Calculated properties

## post-reactive complex for PtH$_2$F$_4$ + BH$_3$ → PtH$_3$F$_3$ + BH$_2$F (ligand exchange, gas phase), spin singlet
PBE0-D3(BJ)//ωB97X-D3(BJ) results
remark: not checked against measurements; strong spin-orbit coupling is left out
H$_{rel}$ (298 K, separated reactants as zero): -253.0 kJ/mol

## gas-phase SnH(CH$_3$)$_3$···BH$_3$ adduct formed prior to ligand exchange to SnH$_2$(CH$_3$)$_2$ and BH$_2$CH$_3$, spin singlet
PW6B95-D3(BJ)//ωB97X-D3(BJ) results
remark: not checked against measurements
H$_{rel}$ (298 K, separated reactants as zero): -84.3 kJ/mol

## product-side complex in the gas-phase protolytic ligand exchange WH(O)2Cl + H2 → WH2(O)2 + HCl, singlet
PBE0-D3(BJ)//ωB97X-D3(BJ) results
remark: not checked against measurements
H$_{rel}$ (298 K, separated reactants as zero): 109.7 kJ/mol

## the product complex of the gas-phase abstraction Ru(cod)(CO)3 + NH2 → Ru(cyclo[CH2CH2CHCHCH2CHCHCH])(CO)3 + NH3, doublet; cod: 1,5-cyclooctadiene
r2SCAN-D4//ωB97X-D3(BJ) results
remark: not checked against measurements
H$_{rel}$ (298 K, separated reactants as zero): -106.8 kJ/mol

## the reactant complex of the gas-phase ligand exchange InH(CH3)2 + AlH3 → InH2(CH3) + AlH2(CH3), singlet
PBE0-D3(BJ)//ωB97X-D3(BJ) results
remark: not checked against measurements
H$_{rel}$ (298 K, separated reactants as zero): -129.0 kJ/mol

## gas-phase ReF$_6$···AlH(CH$_3$)$_2$ adduct formed prior to ligand exchange to ReHF$_5$ and Al(CH$_3$)$_2$F, spin-1/2 state
r2SCAN-D4//ωB97X-D3(BJ) results
remark: not checked against measurements; strong spin-orbit coupling is left out
H$_{rel}$ (298 K, separated reactants as zero): -33.3 kJ/mol

## pre-reaction complex of the gas-phase protolysis Ga(CH$_3$)(OH)$_2$ + H$_2$O → Ga(OH)$_3$ + CH$_4$, spin singlet
r2SCAN-D4//ωB97X-D3(BJ) results
remark: not checked against measurements
H$_{rel}$ (298 K, separated reactants as zero): -53.8 kJ/mol

## complex of RuF4 with CH3F produced in the gas-phase abstraction reaction between RuF5 and CH3, quintet
PBE0-D3(BJ)//ωB97X-D3(BJ) results
remark: not checked against measurements
H$_{rel}$ (298 K, separated reactants as zero): -255.0 kJ/mol

## gas-phase InH$_2$F···AlH$_3$ adduct formed prior to ligand exchange to InH$_3$ and AlH$_2$F, spin singlet
PW6B95-D3(BJ)//ωB97X-D3(BJ) results
remark: not checked against measurements
H$_{rel}$ (298 K, separated reactants as zero): -95.2 kJ/mol

## post-abstraction complex for RuCl2(CO)3 + CH3 → RuCl(CO)3 + CH3Cl (gas phase), doublet
r2SCAN-D4//ωB97X-D3(BJ) results
remark: not checked against measurements
H$_{rel}$ (298 K, separated reactants as zero): -70.8 kJ/mol

## intermediate of the gas-phase ligand exchange AlH(CH3)2 + Al(N(CH3)2)3 → AlH(N(CH3)2)(CH3) + Al(N(CH3)2)2(CH3), singlet state, after bond formation but before bond cleavage
r2SCAN-D4//ωB97X-D3(BJ) results
remark: not checked against measurements
H$_{rel}$ (298 K, separated reactants as zero): -151.1 kJ/mol